compound; space group; system; method; remark; result
cubic SrTiO3; Pm-3m; O vacancy; r2SCAN with HSE06 band edges; "further charges may be stable; The perfect crystal gains by a distortion that a defect or a carrier set off in another calculation, so it is probably unstable at 0 K, and these numbers are for the undistorted form"; "transition level above valence band (+2/+1) 3.33 eV; transition level below conduction band (+2/+1) 0.00 eV; transition level above valence band (+1/0) 3.34 eV; transition level below conduction band (+1/0) 0.00 eV"
RbAgUS3; Cmcm; (010) surface, ending in Rb over 2 S, from the bulk band edges; r2SCAN+rVV10; -; electron affinity 2.10 eV
L-LiTa₃O₈; -; (001)-oriented surface, top layer O, then O; DFT-r2SCAN; -; "filled surface states above valence top 0.49 eV; tensile surface stress averaged over directions 0.4 N/m"
Al2 C1 S1; I4̄2d; C self-interstitial; r2SCAN with HSE06 band edges; further charges may be stable; "zero phonon line (hole capture at charge +1) 1.34 eV; relaxation energy (hole capture at charge +1) 0.57 eV; mean phonon energy (hole capture at charge +1) 118 meV; lower bound on the Huang Rhys factor (hole capture at charge +1) 4.8; classical barrier to nonradiative capture (hole capture at charge +1) 0.26 eV; emission peak if radiative (hole capture at charge +1) 0.77 eV"
kesterite-type CZTS; -; Cu antisite on the Zn site; r2SCAN with HSE06 band edges; -; "unpaired electrons (charge 0) 1; unpaired electrons (charge -1) 0.00"
Al10 Mg1 O16; R3m; (112̄0)-oriented surface, top layer a half-occupied layer of Al₄O₈, then MgAl₆O₈; DFT-r2SCAN; -; "filled surface states above valence top 0.58 eV; empty surface states below conduction bottom 1.18 eV; tensile surface stress averaged over directions 1.3 N/m"
Cu2 Lu1 O4; C2/c; (111)-oriented surface, top layer O, then LuO, from the bulk band edges; DFT-HSE06; -; electron affinity 4.61 eV
PdSeO3; C2/m; Cl on O's site, site 4i at 0.11 0 0.87, in equilibrium with the phases into which the crystal would decompose; r2SCAN+rVV10 with HSE06 band edges; further charges may be stable; formation energy with Fermi level in mid gap 1.94 eV
CdZnS2; Pna21; Cd vacancy, in the growth that favours it most; r2SCAN with HSE06 band edges; further charges may be stable; formation energy with Fermi level in mid gap 1.79 eV
S3 V1; P2₁/m; (103̄)-oriented surface, top layer S (out of VS), then S, S, V (out of VS) and VS; r2SCAN+rVV10; -; surface energy 0.25 J/m²
baddeleyite-type hafnium oxide; -; N substituting for O neighboring Sn substituting for Hf; DFT-r2SCAN; some electrons of N_O–Sn_Hf(-3) may be the host's own; transition level above valence band (-1/-3) 4.28 eV
Au1 O3 Sb1; C2/m; Au antisite on the Sb site; r2SCAN with HSE06 band edges; The perfect crystal gains by a distortion that a defect or a carrier set off in another calculation, so it is probably unstable at 0 K, and these numbers are for the undistorted form; "unpaired electrons (charge 0) 2; unpaired electrons (charge -1) 1"
KF·2H₂O; Pmc2₁; F self-interstitial; DFT-HSE06; -; "transition level above valence band (+1/0) 1.41 eV; transition level below conduction band (+1/0) 5.86 eV; transition level above valence band (0/-1) 2.13 eV; transition level below conduction band (0/-1) 5.15 eV"
Na2MgCl4; Pbam; (010) surface, ending in Cl over Mg, from the bulk band edges; DFT-HSE06; -; ionization potential 8.43 eV
SrZrO3; Cmcm; (110) surface, ending in 2 O over O, from the bulk band edges; DFT-HSE06; -; ionization potential 7.01 eV
CaMg2N2; P-3m1; (10-11) surface, ending in Mg over N, from the bulk band edges; DFT-HSE06; -; ionization potential 3.49 eV